First-principles data

With DFT-HSE06, we obtain for a vacancy of Si next to a vacancy of Si in diamond cubic Si (space group Fd-3m) (in its lowest form at each charge) (remark: the spin is unsure) a transition level above the valence band top at a hydrostatic volume change of -1.5% (0/-1) of 0.816 eV, a transition level above the valence band top at a hydrostatic volume change of +1.5% (0/-1) of 0.794 eV, a transition level above the valence band top at +2% biaxial strain in the (001) plane in the most favourable orientation (0/-1) of 0.713 eV, a transition level above the valence band top at -1% strain under uniaxial stress along [110] in the most favourable orientation (0/-1) of 0.876 eV and a transition level above the valence band top at +1% strain under uniaxial stress along [110] in the most favourable orientation (0/-1) of 0.797 eV. Calculations on the reaction ZrCl4 → ZrCl3* + Cl* at a full inhibitor layer of butanethiol (bound by BuSH → C4H9* + S* + ½ H2; 2.7 per nm²) on bare W(110) (1.48 nm² cell, gas at 10 Pa) with transition-state theory on optB88-vdW//r2SCAN+rVV10 (remark: not checked against measurements; from a constrained structure, not a true saddle; the inhibitors move aside, over an unknown barrier; the product can fall back, so it assumes a further step that takes 1 s; the top may be a constrained point on the way into the layer; with estimated vibrations) yield a log10 of the net rate per site in s⁻¹, ignoring competing reactions (150 °C) of -3.5, a log10 of the net rate per site in s⁻¹, ignoring competing reactions (250 °C) of -5.3 and a log10 of the net rate per site in s⁻¹, ignoring competing reactions (350 °C) of -6.6. With r2SCAN with semicore states, we obtain for an O atom (bonded to 2 Ga and 1 Zn at 1.85 to 1.87 Å) in amorphous ternary oxide containing gallium and zinc in a mole ratio of 2 to 1 (defect-free quenched configuration #2) (remark: such values missed their lab check; a learned potential made the glass) a quadrupole coupling C_Q of ¹⁷O of 4.92 MHz. With DFT-r2SCAN, we obtain for a Zn atom (bonded to 4 O; 3.49 Å from the defect) at an O vacancy holding one H (charge +1; as H on metal; the missing O was bonded to 3 In and 1 Ga; nearest metals Ga at 1.9 Å, In at 2.3 Å, In at 2.4 Å, In at 2.5 Å and In at 3.0 Å) in InGaZnO4 in a low-density amorphous state at 5.53 g/cm³ (remark: such values missed their lab check; a learned potential made the glass) a quadrupole coupling C_Q of ⁶⁷Zn of -24.5 MHz and a field-gradient asymmetry η of 0.49. With rev-vdW-DF2, we obtain for CH3N(CH)NH2 on the (0001) surface of cobalt a net Bader charge on the adsorbate of -0.35 e, a work function change on adsorption (one adsorbate per 0.85 nm²) of -1.67 eV and a highest harmonic wavenumber of the adsorbate of 3350 cm-1. With HSE06 on r2SCAN geometries, we obtain for an O atom (bonded to 3 In and 1 Zn; 3.64 Å from the defect) at interstitial H (charge -1; as a hydroxyl; nearest metals In at 2.6 Å, Ga at 2.7 Å, In at 2.7 Å, In at 3.1 Å and Zn at 3.2 Å) in In-Ga-Zn oxide (amorphous, 10:1:1 metal atomic ratio) (remark: such values missed their lab check; a learned potential made the glass; metals trap two of the electrons, and in HSE06 such forms are almost never as stable as charge +1; includes a lasting rearrangement of the glass; the sign means little, as η is near 1) a quadrupole coupling C_Q of ¹⁷O of 2.15 MHz. Calculations on atomic O adsorbed on Rh(211) precovered with 1.7 hfac per nm² (1.78 nm² cell, hfac: hexafluoroacetylacetonate) with RPBE//rev-vdW-DF2 (remark: the same calculation in rev-vdW-DF2 missed its lab check on clean surfaces; the search may have missed a lower arrangement of the layer; the clean surface's cell may differ in width) yield a change in adsorption energy from the clean surface (positive if weaker) of 0.02 eV. With r2SCAN molecular dynamics, we obtain for the recoil ejection of OH from the surface of amorphous HfO2 with 6.7 OH per nm² (individual trajectory after a 6.675 eV surface-normal kick toward the vacuum on OH as a whole, linked to the slab by 1 O–Hf bond, its O located 0.54 Å below the uppermost atom, 1.19 nm² cell at 0 K) (remark: a learned potential made the glass) a kinetic energy of the OH along the normal (at 6.35 fs) of 5.66 eV, a kinetic energy of the OH along the normal (at 13.46 fs) of 4.22 eV, a kinetic energy of the OH along the normal (at 20.19 fs) of 3.26 eV, a kinetic energy of the OH along the normal (at 29.11 fs) of 2.42 eV, a kinetic energy of the OH along the normal (at 39.61 fs) of 1.81 eV and a kinetic energy of the OH along the normal (at 51.61 fs) of 1.42 eV.